Task: estimate the the study of doping limits (r2SCAN, against HSE06's band edges) result for In2SnO5 (Cmcm, #63).
Answer: n-type doping limit (E_CBM − E_F) -0.91 eV and p-type Fermi level limit above E_v 2.10 eV

Task: estimate the r2SCAN+rVV10 result for L11 PdAg (R-3m, #166).
Answer: average volume per atom 15.7 Å^3/atom

Q: What does r²SCAN give for interstitial cobalt (Co_i) in ScHf5 (P-62m, #189)?
A: The binding energy of a single interstitial Co atom is -1.31 eV, the lattice volume expansion due to a single cobalt interstitial is 11.7 Å^3 and the ΔM_tot of the cell on adding one Co atom is 0.00 μB.

Task: estimate the r²SCAN result for Cu3CrTe4 (P-43m).
Answer: density 6.11 g/cc, signed distance to the hull of all other phases (positive above) 66 meV atom⁻¹, atomisation energy per atom 3.19 eV per atom and DOS at E_F 0.28 per eV per atom

Task: estimate the r²SCAN result for Ti5N4 (I4/m, #87).
Answer: ΔE_f -1.81 eV per atom

Q: What does r2SCAN+rVV10 give for BiTe2 (C2/m)?
A: The sliding energy barrier is 1.64 meV/Å² and the interlayer slip barrier (harder-to-shear interface if there are two) is 1.64 meV/Å².

Task: estimate the r²SCAN result for LiPd5Cu2 (I4/mmm, #139).
Answer: compression modulus 155 GPa

Task: estimate the r2SCAN+rVV10, against HSE06's band edges result for interstitial nickel (Ni_i) in Cd2Sn2SbAs3 (C2, #5).
Answer: donor transition level below the conduction band minimum 0.12 eV and deepest defect level measured from the nearest band edge 0.06 eV